Calculations on a (01-12)-oriented Pd<sub>2</sub>Te<sub>3</sub> surface (space group R-3c, no. 167) (slab: large) with RPBE yield a H adsorption energy (RPBE) of 0.37 eV, a RPBE adsorption energy of OOH of 4.31 eV and a RPBE-calculated ΔE<sub>ads</sub>(H) − ΔE<sub>ads</sub>(OOH) of -3.94 eV.
With DFT (r2SCAN), we obtain for a (10-10)-oriented CuAg<sub>3</sub>Au<sub>3</sub>Ga<sub>2</sub> surface (space group P-62m, no. 189) (slab: large) a r²SCAN ΔE<sub>ads</sub>(H) of 0.13 eV, a CO adsorption energy (r2SCAN) of -0.29 eV and an E<sub>ads</sub>(H) − E<sub>ads</sub>(CO) (r²SCAN) of 0.42 eV.
Calculations on Y4N2Te3 (space group C2/m) with hybrid DFT (HSE06) yield a calculated smallest direct band-gap energy E<sub>g</sub>,dir of 1.87 eV and a calculated E<sub>g</sub> (with SOC) of 1.38 eV.
With DFT (PBEsol), we obtain for Ca2Bi2Mg2O9 (space group P-3c1) a mean atomic volume of 13 A^3/atom.
Calculations on Cd<sub>3</sub>Al<sub>2</sub>Sn<sub>3</sub>As<sub>8</sub> (space group P-42m, no. 111) with r2SCAN+rVV10 yield a magnetization M of 0.0 Bohr magnetons per atom.
Calculations on CsTi<sub>28</sub>B<sub>32</sub>O<sub>8</sub>N<sub>8</sub> (space group P-6m2, no. 187) with r2SCAN+rVV10 yield a magnetization M of 0.0 Bohr magnetons per atom.
Calculations on Zr3Si2AsS3 (space group Pmmn) with DFT (r2SCAN) yield a bulk elastic modulus of 128 GPa.
With DFT (r2SCAN), we obtain for LiCa<sub>2</sub>CeSeS<sub>3</sub> (space group Amm2, no. 38) (remark: the magnetic order is undecided) a maximum atomic magnetic moment μ<sub>max</sub> of 0.99 Bohr magnetons and a magnetic energy difference ΔE = E<sub>other</sub> − E<sub>FM</sub> (lowest-energy other order) of 0.0 meV per magnetic atom.
Calculations on K<sub>3</sub>WAsSe<sub>3</sub> (space group Pnma, no. 62) with DFT (r2SCAN) yield a bulk elastic modulus of 16 GPa.
With r2SCAN+rVV10, we obtain for Ba<sub>2</sub>Ir<sub>9</sub>Al<sub>9</sub> (space group P4/nmm, no. 129) a fractional area of the dominant set of symmetry-equivalent faces on the Wulff polyhedron of 75 % and an elongation of the equilibrium crystal shape of 1.
Calculations on Mg<sub>2</sub>V<sub>2</sub>O<sub>7</sub> (space group C2/c, no. 15) with hybrid DFT (HSE06) yield a calculated smallest direct band-gap energy E<sub>g</sub>,dir of 4.85 eV.
Calculations on a Cu interstitial defect in wurtzite CdSe with r2SCAN+rVV10 (remark: may include the filling of a band) yield a binding energy E<sub>b</sub> of one inserted Cu atom of -1.89 eV.